Simulation summary

interstitial O near the interface of monoclinic HfO2(001) on amorphous SiO2, 5.2 Å into the amorphous SiO2 from interface 2, bonded to 1 O + 2 Si at charge +1, bonded to 2 Si at charge -2 by TASK (remark: one site in one model; shallow levels aren't counted; the defect moves or rebonds away from this site) → stable charge state (E_F at VBM of monoclinic HfO₂) 0.00 e, defect charge state favoured when the Fermi level sits at the conduction-band minimum of m-HfO₂ -2 e